Q: What does r2SCAN+rVV10 give for orthorhombic Cu4LaSi4Y (space group #65)?
A: The density of states within about 0.2 eV of the Fermi level is 0.237 states/eV per atom.

Q: What does DFT-PBEsol give for rhombohedral Hg2SnTe4Zn (space group #160) (remark: doubtful: the gap is so narrow that the bands may be inverted)?
A: The mean electron effective mass is 0.09 m_e.

Task: estimate the MS1 result for orthorhombic ClSeY (space group #59) (remark: doubtful).
Answer: hole mass (harmonic mean over directions) 0.744 m_e

Q: What does TM give for WTiTa2O8 (space group Cm)?
A: The density of states within about 0.4 eV of the Fermi level is 0.198 states/eV per atom.

Task: estimate the DFT-r2SCAN result for Ti3VB4 (space group Cm) (-0.75% uniaxial strain along [100]).
Answer: volume 10.1 Å³/atom

Task: estimate the DFT-r2SCAN result for tetragonal EuO6SrTi2 (space group #121) (at 4 GPa).
Answer: net magnetic moment 0.69 μB/atom

Q: What does PBEsol+DMFT give for hexagonal CCr2N (space group #187)?
A: The largest lasting moment of a d shell in the paramagnet is 0.226 μB, the largest instantaneous moment of a d shell is 1.886 μB and the mass enhancement of the quasiparticles is 1.348.

Q: What does PET-OMat-S (machine-learned potential) give for rhombohedral CoFeMnNi (space group #160)?
A: The lowest optical phonon at the zone centre (negative if imaginary) is 106.6 cm⁻¹.

Task: estimate the HSE06@PBE result for Na4HgP2 (space group R-3m) (+0.75% uniaxial strain along [0001]).
Answer: computed smallest direct gap 1.749 eV

Task: estimate the r2SCAN+D3(BJ) result for triclinic C23H11F5Se2S2 (space group #2).
Answer: volume 11.7 Å³/atom

Task: estimate the r2SCAN+SOC result for orthorhombic La3MgN (space group #47) (ε_biax = -2% in the (010) plane).
Answer: density of states within about 0.2 eV of the Fermi level 0.964 states/eV per atom, energy relative to the unstrained cell 5.370 meV/atom and mean in-plane stress, positive in tension -1.493 GPa

Q: What does DFT-r2SCAN give for cubic CaIn (space group #221)?
A: The density is 4.535 g/cm³, the mean distance to the nearest neighbour is 3.327 Å, the lattice constant a is 3.842 Å and the mean distance from the In site to its 8 nearest neighbours is 3.327 Å.
When CaIn (Pm-3m) is measured, a = 3.856 Å (CsCl type).

Q: What does DFT-HSE06 give for tetragonal As3Ir4Lu2Mn (space group #115) (remark: not the ground state)?
A: The density of states within about 0.2 eV of the Fermi level is 0.316 states/eV per atom, the spin polarisation near the Fermi level is -28.23 % and the largest spin moment on one atom is 3.724 μB.

Task: estimate the PBEsol+D3(BJ)+SOC result for orthorhombic IrB (iridium monoboride) (space group #63) (ε_biax = +3% in the (010) plane).
Answer: density of states within about 0.2 eV of the Fermi level 0.117 states/eV per atom, energy relative to the unstrained cell 32.52 meV/atom and mean in-plane stress, positive in tension 15.41 GPa

Task: estimate the DFT-PBEsol result for tetragonal RhV (space group #123) (at 9 GPa).
Answer: density of states within about 0.2 eV of the Fermi level 1.031 states/eV per atom and mean Fermi velocity 4.627 10⁵ m/s

Task: estimate the DFT-PBEsol result for cubic Ba6O8Zr (space group #225) (applied [110]–[001] shear of +6.75%).
Answer: energy relative to the unstrained cell 11.67 meV/atom and shear stress 2.732 GPa

Task: estimate the mBJ result for monoclinic CoPS (cobalt phosphosulphide) (space group #14).
Answer: mean electron effective mass 1.51 m_e

Task: estimate the DFT-r2SCAN result for cubic Li2MgSn (space group #216).
Answer: volume 19.3 Å³/atom

Task: estimate the DFT-r2SCAN result for orthorhombic Ag2O7Te2 (space group #74) (ε_biax = -1.5% in the (001) plane).
Answer: computed band gap 0.00 eV

Task: estimate the DFT-PBEsol result for rhombohedral NiSi2TiV2 (space group #166) (ε_biax = -3% in the (0001) plane) (remark: doubtful: the average over energy may be far from the value at the Fermi level itself, and can even change the other way).
Answer: density of states within about 0.2 eV of the Fermi level 1.053 states/eV per atom

Q: What does DFT-r2SCAN give for orthorhombic CdHg3S2Se2 (space group #35)?
A: The shear modulus (Hill average) is 13.69 GPa, the Young's modulus (Hill average) is 37.90 GPa, the Poisson's ratio (Hill average) is 0.384, the longitudinal speed of sound in a polycrystal is 3.216 km/s, the transverse speed of sound in a polycrystal is 1.397 km/s and the elastic Debye temperature is 155.3 K.

Task: estimate the DFT-r2SCAN result for cubic NiPtTi6 (space group #200).
Answer: formation energy -0.43 eV/atom

Task: estimate the DFT-PBEsol result for beta-uranium disilicide (space group #191) ((10-10) plane strained biaxially by +3%, remaining dimensions unchanged).
Answer: density of states within about 0.2 eV of the Fermi level 1.874 states/eV per atom, mean Fermi velocity 1.637 10⁵ m/s, spin polarisation near the Fermi level 50.26 %, largest spin moment on one atom 1.497 μB, energy relative to the unstrained cell 25.43 meV/atom and mean in-plane stress, positive in tension 7.290 GPa

Task: estimate the DFT-PBEsol result for orthorhombic AgAlS2 (silver thioaluminate) (space group #38).
Answer: formation energy -0.60 eV/atom